MACE-MPA-0+D3(BJ) (machine-learned potential) gives ordered Ga$_{0.75}$In$_{0.25}$P (R3m, #160) a formation enthalpy of -0.33 eV/atom.
SevenNet-0+D3(BJ) (machine-learned potential) gives Sc$_{2}$F$_{3}$Br$_{3}$ (R3, #146) a formation enthalpy of -2.86 eV/atom.